* diamond cubic Si in Fd-3m, Au on Si's site, charge 0, spin 1/2, about C1 symmetry, nucleus: Si with 3 Si at 2.33 to 2.36 Å and 1 Au at 2.44 Å, with the most spin: r2SCAN on HSE06 geometries (remark: not the lowest state that a search found; the ground state is unsure; the isotropic part lacks core polarization) ²⁹Si isotropic hyperfine coupling constant -101 MHz, A_dip(²⁹Si) (A∥ = A_iso + 2A_dip) -24.8 MHz
* 4-formula-unit SrTiO3 perovskite supercell with 3 Ba substituted for Sr, lowest arrangement found, (001) film clamped to the lattice of SrMoO3, space group Pm, pseudocubic axes a ≤ b: r2SCAN+rVV10 (remark: not checked against measurements; for one orientation of the dopants; the cell is polar, so this may be a frozen ferroelectric's response; omits the quantum motion that keeps real SrTiO3 non-polar; includes local shifts around the defects) P_ion (formal charges) 20.7 μC/cm2
* SF6 adsorbed on the clean C54 TiSi2(001) surface, coverage 0.64 per nm², reacted: split into SF3 (on Si) and 3 × F (on Ti), 3 S-F bonds opened: optB88-vdW (remark: the thin slab distorts; the surface is metastable, as it has a lower form) shortest F_ads–Ti_surf bond distance 1.80 Å
* CH3CH(CH3)OH adsorbed on Rh(111) with a precoverage of 3.0 PF3 nm⁻², surface cell area 1.01 nm²: optB88-vdW//rev-vdW-DF2 (remark: the same calculation in rev-vdW-DF2 missed its lab check on clean surfaces) E_ads (negative if bound) -1.14 eV, adsorption energy penalty vs. the clean surface (positive = weaker binding) -0.24 eV
* CaPt5 in P6/mmm, r²SCAN geometry: PBEsol + Boltzmann transport with a constant mean free path (remark: not checked against measurements) transverse orbital magnetoresistance Δρ/ρ at Bλ = 100 T nm (averaged over three axes) 2.5 %, transverse orbital magnetoresistance Δρ/ρ at Bλ = 1000 T nm (averaged over three axes) 52 %, longitudinal orbital MR ratio [ρ(B) − ρ(0)]/ρ(0) at Bℓ = 100 T nm, three-axis mean 0.91 %, longitudinal orbital MR ratio [ρ(B) − ρ(0)]/ρ(0) at Bℓ = 1000 T nm, three-axis mean 13 %
* am-HfO2 with 6.7 F per nm² of surface, reaction Hf(OCH3)2* + F* + CH3OH(g) → Hf(OCH3)3* + HF(g) at a top Hf atom (originally bonded to 5 F and 1 O), 1.19 nm² surface cell: RPBE//r2SCAN+rVV10 (remark: not checked against measurements; one patch of a glass that a learned potential made; the surface is metastable, as it has a lower form) energy change on ligand uptake 0.27 eV
* gas-phase dissociative ionization e⁻ + ZrCpMe2 → ZrCpMe⁺ + CH3 + 2 e⁻: ωB97M-V//ωB97X-D3(BJ) (remark: not checked against measurements) thermodynamic threshold energy at 0 K 8.77 eV
* Ta(110)/w-GaN(0001)/Ta(110) capacitor in short circuit, 8 cation planes thick, bcc Ta strained to fit the film, single domain, planes counted from the interface that the polarization points away from: r2SCAN+rVV10 (remark: not checked against measurements; an interface reacted) local cation–anion polar displacement normal to the interface at cation plane 1 1.66 Å, local cation–anion polar displacement normal to the interface at cation plane 2 0.65 Å, local cation–anion polar displacement normal to the interface at cation plane 3 0.65 Å, local cation–anion polar displacement normal to the interface at cation plane 4 0.66 Å, local cation–anion polar displacement normal to the interface at cation plane 5 0.66 Å, local cation–anion polar displacement normal to the interface at cation plane 6 0.66 Å
* the gas-phase dissociative electron attachment e⁻ + InCl2(NEt2) → InCl(NEt2)⁻ + Cl: r2SCAN-D4//ωB97X-D3(BJ) (remark: not checked against measurements) thermodynamic threshold energy at 0 K 1.23 eV
* reaction AlCpCl* → AlCl* + (Cp)* on Al-terminated Al3Ta(110): harmonic transition-state theory on r2SCAN+rVV10//rev-vdW-DF2 (remark: the same calculation in rev-vdW-DF2 missed its lab check on barriers) log10 kf(200 °C) in s⁻¹ 4.4, log10 kf(300 °C) in s⁻¹ 5.9, log10 kf(400 °C) in s⁻¹ 6.9, base-10 logarithm of the per-site reverse rate constant in s⁻¹ at 300 °C and unit coverages 10.9
* bare W(110), Mo(CO)6 adsorbed, 1.13 nm² cell: RPBE//r2SCAN+rVV10 (remark: not checked against measurements; the adsorbed molecule has a nearly broken bond) energy of molecular adsorption, with negative values meaning bound -2.29 eV
* β-Si3N4(0001) with 6.0 NH2 and 6.0 NH per nm², reaction N-SiH2(NEt2)* + NH3 → N-SiH2(NH2)* + HNEt2 (co-reactant's ligand exchange; following N-H* + SiH2(NEt2)2 → N-SiH2(NEt2)* + HNEt2; the grafted Si is bonded to one NH of the surface), 1.50 nm² cell: transition-state theory on ωB97M-V//r2SCAN+rVV10 with a CCSD(T) cluster correction (remark: r2SCAN+rVV10 missed its lab check on barriers) log10 of the reaction rate per free site in s⁻¹ from the gas at 1 Torr and 100 °C -15.9, log10 of the reaction rate per free site in s⁻¹ from the gas at 1 Torr and 200 °C -12.2, log10 of the reaction rate per free site in s⁻¹ from the gas at 1 Torr and 300 °C -9.8, log10 of the reaction rate per free site in s⁻¹ from the gas at 1 Torr and 400 °C -8.0, log10 of the rate constant in s⁻¹ from the adsorbed state at 100 °C -8.6, log10 of the rate constant in s⁻¹ from the adsorbed state at 200 °C -4.3